compound & case & functional & remark & result \\
\hline
CaTiO$_3$ perovskite with 2 Y on Ti sites and 1 oxygen vacancy per 8 f.u. & most stable configuration found, fully relaxed, P1 symmetry, pseudocubic a ≤ b ≤ c & PBEsol on r²SCAN+rVV10 geometries & not checked against measurements & mean Born effective charge Z*$_{aa}$ of Ca 2.45 e; mean Born charge of calcium in the b direction 2.45 e; ⟨Z*$_{cc}$⟩ of Ca 2.51 e; mean Born effective charge Z*$_{aa}$ of Y 4.31 e; mean Born charge of yttrium in the b direction 4.39 e; ⟨Z*$_{cc}$⟩ of Y 4.63 e \\
amorphous Al$_2$O$_3$ with 7.2×10¹⁴ F atoms/cm² & reaction Al* + 3 F* → Al vacancy + AlF3(g) at a top Al atom (originally bonded to 2 O and 2 F), surface unit cell of 1.11 nm² & rev-vdW-DF2//r²SCAN+rVV10 & not checked against measurements; one patch of a glass that a learned potential made; the surface is metastable, as it has a lower form & E$_{des}$(etch product) 2.76 eV \\
polar o-phase of Hf$_{0.5}$Zr$_{0.5}$O$_2$ (Pca2₁) & film orientation (011), biaxial strain -1%, alloy model: one Hf$_{16}$Zr$_{16}$O$_{64}$ SQS, domain state: single, tensor axes: 1 = long axis, 3 = P direction from the fluorite reference & DFT-PBEsol & not checked against measurements & elastic modulus C44 87 GPa; elastic modulus C55 94 GPa; elastic modulus C66 133 GPa \\
the gas-phase reaction Al(CH3CH(CH3)O)(CH3)2 + SiH3NHSiH3 → Al(N(SiH3)2)(CH3)2 + CH3CH(CH3)OH & second reactant: a molecular model of an imide bridge; surface modeled: silicon nitride & r²SCAN-D4//ωB97X-D3(BJ) & not checked against measurements; the saddle lies below the separated products & activation enthalpy ΔH‡ at 298 K for the singlet pathway from isolated reactants -42.2 kJ mol⁻¹ \\
Ti(HN(CH3)2)(N(CH3)2)(NH2)Cp adsorbed on N/Ti-terminated TiN(100) & - & optB88-vdW//rev-vdW-DF2 & the same calculation in rev-vdW-DF2 missed its lab check & E$_f$ (vs. Ti(s), CH$_4$(g), NH$_3$(g), H$_2$(g)) 5.32 eV \\
gaseous SiH(NMe2)3 & name: tris(dimethylamino)silane (3DMAS) & binary-encounter-Bethe (BEB) theory on Hartree-Fock orbitals with an ωB97M-V threshold & not checked against measurements & total electron-impact ionization cross section at 8 eV 0.0383 Å²; total electron-impact ionization cross section at 10 eV 0.508 Å²; total electron-impact ionization cross section at 12 eV 1.37 Å²; total electron-impact ionization cross section at 15 eV 3.25 Å²; total electron-impact ionization cross section at 20 eV 8.68 Å²; total electron-impact ionization cross section at 30 eV 17.2 Å² \\
monoclinic P21/c HfO$_2$ doped with 12.5% Te on the cation sites & relaxed lattice parameters and positions (zero stress), one Hf$_{28}$Te$_4$O$_{64}$ SQS, no configurational averaging & r²SCAN+rVV10 & - & monoclinic β angle 99.1 degrees; cell volume normalized per cation site 35.13 Å^3 \\
SiHCl$_3$ on the bare molybdenum (110) surface & coverage 0.89 per nm², reacted: split into SiH (on Mo) and 3 × Cl (on Mo), 3 Si-Cl bonds opened & r²SCAN+rVV10 & this method missed its lab check; other products may be lower & ΔE$_{ads}$, reactive, from the gas phase (exothermic < 0) -5.76 eV \\
Al(CH3CH(CH2)CH3)3 adsorbed on Al-terminated θ-CuAl2(001) & - & rev-vdW-DF2 & this method missed its lab check; some starts fell apart, so it may be short-lived & adsorbate binding energy (negative = attractive) -1.32 eV; formation energy, ΔE$_{form}$, using solid Al, CH$_4$ gas and H$_2$ gas as references 6.49 eV \\
SiMe3Cl adsorbed on GaN(0001), with OH on three in four of the top Ga atoms and H2O on the rest & undissociated, 0.95 molecules/nm² & ωB97M-V//r²SCAN+rVV10 & not checked against measurements; the slab has an unscreened polarization field; the surface is metastable, as it has a lower form; at best metastable, as a reacted form is lower in r2SCAN+rVV10 & electronic adsorption energy ΔE$_{ads}$, exothermic negative -0.46 eV \\
dissociation of adsorbed O$_2$ into 2 adsorbed O atoms on Al/Ir-terminated IrAl(110) & - & RPBE//rev-vdW-DF2 & it probably has a faster way to split; the saddle is mainly another motion than the bond's breaking & E$_{TS}$ − E$_{IS}$, with the adsorbed reactant as initial state 0.06 eV; TS energy vs. gas-phase reactant -0.46 eV \\
Hf(OH)$_2$⁺ + OH⁻ channel in the electron-impact ion-pair dissociation of gas-phase Hf(OH)$_3$ & - & B2GP-PLYP-D3(BJ)//ωB97X-D3(BJ) & not checked against measurements & thermochemical threshold E$_{th}$(0 K) 10.27 eV \\
clean Cu(111) surface & reaction acetone → C3H5O* + H* (by C-H scission), in-plane cell area 0.88 nm², pressure of the gas 10 Pa & transition-state theory on optB88-vdW//r²SCAN+rVV10 & r2SCAN+rVV10 missed its lab check on sticking probabilities; assumes that the H is carried off & log₁₀ of the net reaction rate per surface site (s⁻¹) at 150 °C, side reactions ignored -5.5; log₁₀ of the net reaction rate per surface site (s⁻¹) at 250 °C, side reactions ignored -4.4; log₁₀ of the net reaction rate per surface site (s⁻¹) at 350 °C, side reactions ignored -3.7; log₁₀ of the net reaction rate per surface site (s⁻¹) at 450 °C, side reactions ignored -3.1 \\
organosilica glass (SiCOH) with Si:CH3 = 3:2 (model composition Si$_{27}$C$_{18}$O$_{45}$H$_{54}$) & reaction Si-CH3 + H2S → Si-SH + CH4 of one molecule with one Si-CH3 bond, cleavage product of one typical scissile bond (1.83 Å), from attack at Si bearing 3 O and 1 C, leaving-group C attached to 3 H and 1 Si at 109°, 110° and 113° to the original bond & r²SCAN+rVV10 & the glass is a bond-switching model & net atomic charge on the attacked Si (Bader) 3.14 e; q$_{Bader}$(S of the molecule) -0.72 e \\
surface reaction TiF$_2$* → TiF* + F* on the Al-terminated γ-TiAl(110) surface & - & harmonic transition-state theory on r²SCAN+rVV10//rev-vdW-DF2 & the same calculation in rev-vdW-DF2 missed its lab check on barriers; the energy of spin polarization is rev-vdW-DF2's; the slab's lower magnetic state isn't used & log₁₀ of the forward rate constant k$_f$ (s⁻¹) at 200 °C -1.2; log₁₀ of the forward rate constant k$_f$ (s⁻¹) at 300 °C 1.2; log₁₀ of the forward rate constant k$_f$ (s⁻¹) at 400 °C 3.0; common logarithm of the rate constant of the back reaction in s⁻¹ per site, at 300 °C and unit coverages 8.8 \\
near-interface Si dangling bond with three O back-bonds at SiO$_2$/Si-strained Si$_{0.75}$Ge$_{0.25}$(110) & 4.3 Å into the amorphous SiO2 from interface 2, total charge 0, reaction: Si• + H2 → Si-H + H & DFT-r2SCAN & one path at one site in one model; the reactants have a lower arrangement; the products have a lower arrangement; only H's modes are counted; the same calculation in HSE06 missed its lab check & zero-point energy correction to the forward activation energy, with hydrogen -0.134 eV; ZPE(TS) − ZPE(initial state), D isotope -0.095 eV; zero-point shift of the backward barrier, protium -0.065 eV; ZPE correction to the reverse activation energy (D) -0.046 eV; zero-point energy of the products minus that of the reactants, with hydrogen -0.069 eV; zero-point energy contribution to ΔE of reaction, with deuterium -0.049 eV \\